We ran HSE06@PBE on ordered Ge<sub>0.25</sub>Si<sub>0.75</sub> (P3) and found that its theoretical smallest valence-to-conduction band gap at the same k-point is 1.242 eV.
We ran GW (G0W0 from PBE) on NaBiF6 (Fm-3m) (on the lattice of NaSbF6) and found that its theoretical smallest valence-to-conduction band gap at the same k-point is 7.045 eV.
We ran GGA-PBEsol on Hf2ZrTiO8 (Pm) (+4.5% biaxial strain in the (010) plane, other dimensions held) and found that its nearest-neighbor distance averaged over all atoms is 2.032 Å, its d<sub>min</sub>(Ti–first shell) is 1.931 Å and its d<sub>max</sub> from Ti to its first coordination shell is 2.387 Å.
When ordered Mg<sub>0.375</sub>Zn<sub>0.625</sub>O (Pm) is calculated with GGA-PBE, the cell parameter a is 7.730 Å, the b is 3.296 Å, the c-axis length is 7.730 Å, the crystallographic density D<sub>x</sub> is 4.463 g/cc, the nearest-neighbor distance averaged over all atoms is 1.991 Å and the interaxial angle β in the conventional cell is 94.45 deg.